Formula, Space group, Case, Method, Remark, Result
Hf4MoPd (101), P4/mmm, t_film = 9.4 Å, rev-vdW-DF2, doubtful: it includes the strain energy of another functional's geometry, E_surf 2.33 J m-2
InSb-IV, Cmcm, "point defect Y_In (site 1 of 2), sublattice concentration 1/12", rMS-RPBEl, -, "near-Fermi-level density of states (DOS, window half-width ≈ 0.4 eV) 0.384 states/eV per atom"